DFT results

HSEsol predicts that chalcopyrite CuBSe2 (space group I-42d) has a calculated least direct gap of 2.26 eV, a density of 5.84 g/cm³ and an energy above competing phases of -30 meV/atom.